| Crystal | Space group | Method | Remark | Energy relative to the P42/mnm ordering [meV atom⁻¹] |
|---|---|---|---|---|
| MgBi2O6 | Cmmm | HSE06 | doubtful: it includes the strain energy of another functional's geometry | 57.63 |
| NiTa2O6 | Cmmm | LDA+U | not the ground state; doubtful: it includes the strain energy of another functional's geometry | 51.25 |